GaSbSrZr (Amm2, No. 38), under uniaxial strain of -2% in the [100] direction; DFT (PBE); density of states N(E) averaged over approximately EF ± 0.2 eV: 0.652 states/eV per atom; mean Fermi speed: 3.409 10⁵ m/s; applied uniaxial stress (σ > 0 for tension): -1.112 GPa
InAg3O2 (R-3m), at 7.5 GPa; r²SCAN+D4; density of states N(E) averaged over approximately EF ± 0.2 eV: 0.169 states/eV per atom
AsBrCdHg (P3m1, No. 156); r²SCAN+D3(BJ); density of states N(E) averaged over approximately EF ± 0.2 eV: 0.114 states/eV per atom
ReRu₃ (P6₃/mmc, No. 194), biaxially strained by +1.5% in the (101̄0) plane; revPBE; density of states N(E) averaged over approximately EF ± 0.2 eV: 0.719 states/eV per atom
InGa4N3As2 (R3m); AM05; density of states N(E) averaged over approximately EF ± 0.2 eV: 0.108 states/eV per atom
TiRhCoAl (P4mm); DFT (LDA); density of states N(E) averaged over approximately EF ± 0.2 eV: 0.637 states/eV per atom; mean Fermi speed: 2.667 10⁵ m/s
MoTa (Cmmm, No. 65); DFT (PBE); density of states N(E) averaged over approximately EF ± 0.2 eV: 0.713 states/eV per atom; mean Fermi speed: 6.593 10⁵ m/s
C₂GeSi₅ (R3m, No. 160), biaxially strained by -1% in the (0001) plane; GFN1-xTB (tight binding) (remark: doubtful: it relaxed to a cell whose proportions differ from the given one's by over 8%); density of states N(E) averaged over approximately EF ± 0.2 eV: 0.120 states/eV per atom; strain-induced change in total energy: 2.172 meV per atom; average of the two in-plane principal stresses (tension taken as positive): -1.894 GPa
Co₄GeSn (P6̄m2, No. 187); LAK; density of states N(E) averaged over approximately EF ± 0.2 eV: 1.026 states/eV per atom; spin polarization around the Fermi energy: -76.80 %; largest local spin magnetic moment μ_spin: 1.865 Bohr magnetons
B2 LaZn, under biaxial strain of -3% in the (111) plane, other dimensions fixed; DFT (PBE); density of states N(E) averaged over approximately EF ± 0.2 eV: 1.012 states/eV per atom; mean Fermi speed: 4.335 10⁵ m/s; strain-induced change in total energy: 19.64 meV per atom; average of the two in-plane principal stresses (tension taken as positive): -4.109 GPa
hcp zirconium, under uniaxial strain of +2% in the [112̄0] direction; DFT (PBE); density of states N(E) averaged over approximately EF ± 0.2 eV: 1.045 states/eV per atom; mean Fermi speed: 3.210 10⁵ m/s; strain-induced change in total energy: 2.630 meV per atom; applied uniaxial stress (σ > 0 for tension): 1.803 GPa
FeNbO₆Pb₂ (P4/mmm, No. 123), under uniaxial strain of +0.8% in the [001] direction; DFT (PBEsol); density of states N(E) averaged over approximately EF ± 0.2 eV: 0.317 states/eV per atom; spin polarization around the Fermi energy: -46.35 %; largest local spin magnetic moment μ_spin: 3.033 Bohr magnetons; strain-induced change in total energy: 0.311 meV per atom; applied uniaxial stress (σ > 0 for tension): 0.760 GPa [measured: unstrained PbFe0.5Nb0.5O3 (alloy, rhombohedral perovskite, R3): ordered moment 2.55 μB (polycrystal, for Fe, 4.2 K, neutron diffraction)]
CoGePd₃Si₃ (Pm, No. 6), biaxially strained by +2% in the (001) plane; DFT (PBEsol); density of states N(E) averaged over approximately EF ± 0.2 eV: 0.284 states/eV per atom; strain-induced change in total energy: 8.063 meV per atom; average of the two in-plane principal stresses (tension taken as positive): 4.552 GPa
NbSbTe₄, 2D form, uniaxially strained in-plane by +1%, normal to a shortest lattice vector; DFT (PBEsol); density of states N(E) averaged over approximately EF ± 0.2 eV: 0.626 states/eV per atom; strain-induced change in total energy: 0.491 meV per atom; uniaxial membrane stress (negative in compression): 0.381 N/m
Si₄TiW (F222, No. 22); DFT (r2SCAN); density of states N(E) averaged over approximately EF ± 0.2 eV: 0.290 states/eV per atom
Ge₆O (P3̄1m, No. 162); DFT (PBE) (remark: doubtful: the k-mesh, or the interpolation on it, may be too coarse); density of states N(E) averaged over approximately EF ± 0.2 eV: 0.494 states/eV per atom